Calculated properties

At the DFT-HSE06 level, monoclinic Sn₂TeS [P2₁/m] shows a theoretical energy band gap of 0.80 eV.
According to r2SCAN+rVV10, tetragonal Rb₂SbH [I4mm] has a formation enthalpy of -0.42 eV per atom.
At the DFT-r2SCAN level, BiVO5 [C2/c] shows a theoretical energy band gap of 1.31 eV.
According to DFT-r2SCAN, trigonal Gd₈Bi₂O₁₅ [P3̄m1] has a site magnetic moment (max.) of 6.84 Bohr magnetons, a saturation magnetization of 0.00 T and a lowest energy among non-FM spin configurations, referenced to FM of -5 meV per magnetic atom.
At the the study of adsorption in HSE06+D4 (starting from r2SCAN's structures) level, the cubic Co₇NiSi₁₆(111) surface [Fm3̄m] (remark: on one of two sides that nearly tie) shows an E_ads(H) from HSE06+D4 of -0.69 eV, an E_ads(S) from HSE06+D4 of -1.37 eV and an E_ads(H) − E_ads(S) (HSE06+D4) of 0.68 eV.
According to DFT-r2SCAN, tetragonal Ta₄W₁₈AsP [P4mm] has a shear modulus μ of 143 GPa and an elastic modulus of 364 GPa.
At the r2SCAN, from the Fermi surface level, orthorhombic WIr₂ [Cmcm] shows a mean intraband plasma frequency of 4.37 eV.
According to G0W0 from r2SCAN (with r2SCAN's spin-orbit coupling added), monoclinic Na₃Mg₂NbO₆ [C2/m] has a theoretical G0W0+SOC direct band gap of 6.42 eV and a theoretical direct QP gap minus fundamental QP gap (G_0W_0, SOC included) of 0.07 eV.